Computed values

* LaPt₂Sn₂(001) surface [P2₁/m], terminated by half a plane of La over Pt and, on the other side, terminated by half a plane of La over Sn: r²SCAN mean surface energy 1.23 J/m², mean tensile surface stress averaged over directions 0.2 N/m
* hulsite (Fe₃O₂(BO₃)): r2SCAN+U net magnetic moment 0.00 μB per atom
* YNiBC(100) surface [P4/nmm], terminated by YNiBC over YNiBC: r²SCAN work function 3.57 eV
* Y₃Ni₄B₄C₃ [I4/mmm], neutral boron monovacancy, 4e site (0, 0, 0.14), under B-rich conditions: r²SCAN formation energy 1.99 eV